First-principles data

rhombohedral CoPtNi3 (space group R3m, No. 160) by DFT-LDA (remark: doubtful: it includes the strain energy of another functional's geometry) -> E_form 0.1 eV atom⁻¹
hexagonal La3PuBr12 (space group P-6, No. 174) by GGA-PBEsol -> E_form -2.1 eV atom⁻¹
hexagonal ScAuZn (space group P-62m, No. 189) by r²SCAN+D3(BJ)+SOC (remark: doubtful: it includes the strain energy of another functional's geometry) -> E_form -0.7 eV atom⁻¹
tetragonal CaPt2Ga2 (space group I4/mmm, No. 139) by optB88-vdW (remark: doubtful: it includes the strain energy of another functional's geometry) -> E_form -0.8 eV atom⁻¹
tetragonal Hg2SSe (space group I-42d, No. 122) by r²SCAN -> E_form -0.2 eV atom⁻¹
rhombohedral LaY2B6 (space group R-3m, No. 166) by r²SCAN -> E_form -0.5 eV atom⁻¹
trigonal LaAg3Sb2 (space group P-3m1, No. 164) by HSE (remark: doubtful: it includes the strain energy of another functional's geometry) -> E_form -0.5 eV atom⁻¹
hexagonal TaSn2 (space group P6_422, No. 181) by DFT-LDA (remark: doubtful: it includes the strain energy of another functional's geometry) -> E_form 0.0 eV atom⁻¹
triclinic In2Ga2B4As5P3 (space group P1, No. 1) by r²SCAN (remark: doubtful: it includes the strain energy of another functional's geometry) -> E_form -0.1 eV atom⁻¹
monoclinic MnGeCl4 (space group C2/m, No. 12), atomically thin sheet, layer count 1 by HSE (remark: doubtful: it includes the strain energy of another functional's geometry) -> E_form -1.2 eV atom⁻¹
monoclinic Mg2HgO3 (space group C2/m, No. 12) by r²SCAN+D3(BJ) -> E_form -2.0 eV atom⁻¹
tetragonal Ga2Mg5Bi (space group I4/mmm, No. 139) by HSE (remark: doubtful: it includes the strain energy of another functional's geometry) -> E_form -0.1 eV atom⁻¹
monoclinic TaSn2S2Se4 (space group C2/m, No. 12), atomically thin sheet, layer count 1 by rev-vdW-DF2 -> E_form -0.4 eV atom⁻¹
RuAsTe (space group P21/c) by r²SCAN -> E_form -0.5 eV atom⁻¹
trigonal Co2Ga2Sn (space group P-3m1, No. 164) by revTPSS -> E_form -0.2 eV atom⁻¹
rhombohedral Sc2SiS (space group R-3m, No. 166) by r²SCAN-L (remark: doubtful: it includes the strain energy of another functional's geometry) -> E_form -1.4 eV atom⁻¹
monoclinic Co2RhPd12 (space group C2/m, No. 12) by HSE (remark: doubtful: it includes the strain energy of another functional's geometry) -> E_form -0.2 eV atom⁻¹
monoclinic Zn3Ta2O8 (space group C2/c, No. 15) by r²SCAN+D3(BJ)-ATM -> E_form -2.4 eV atom⁻¹
monoclinic LaAg4In8 (space group C2/m, No. 12) by PET-MAD-S 1.6 (machine-learned potential) -> E_form -0.2 eV atom⁻¹
monoclinic La5Ta2O12 (space group C2/m, No. 12) by r²SCAN -> E_form -3.6 eV atom⁻¹
triclinic Be2GeSiAsP3 (space group P1, No. 1) by MACE-MPA-0+D3(BJ) (machine-learned potential) -> E_form -0.3 eV atom⁻¹
PdCo2AuIn6 (space group Pm) by r²SCAN -> E_form -0.1 eV atom⁻¹
tetragonal BeCdSnSiP4 (space group I-4, No. 82) by r²SCAN -> E_form -0.2 eV atom⁻¹
tetragonal VPd7 (space group I4/mmm, No. 139) by r²SCAN+rVV10 (remark: doubtful: it includes the strain energy of another functional's geometry) -> E_form -0.2 eV atom⁻¹